DFT results

Q: What does HSE06 ΔSCF on r2SCAN+rVV10 geometries give for a surface Zr atom (bonded to 6 O, and to I of the adsorbate; 1.8 Å below the adsorbate-free surface's top heavy atom; one of 2 alike) beside reacted SiH2I2 (split into SiH2 (on O and Zr), I (on Zr) and I (with no bond to the surface)) on hydroxylated m-ZrO2(-111) at a bridging OH coverage of 4.5 nm⁻² (areal coverage of 0.75 per square nanometer) (remark: its lab check passed, but had no case like this; other products may be lower; less sure for a transition metal in a compound)?
A: The core-level Zr 3d5/2 binding-energy shift (relative to the substrate's own line) is 0.18 eV.